DFT results

Formula, Symmetry, System, Functional, Ionization energy [eV]
bismuthinite (Bi2S3), Pnma, "(100) surface, ending in S over Bi, from the bulk band edges", HSE06, 6.03
LaTiF₇ (100), P2₁/c, "terminated by F over TiF₄, from the bulk band edges", HSE06, 11.33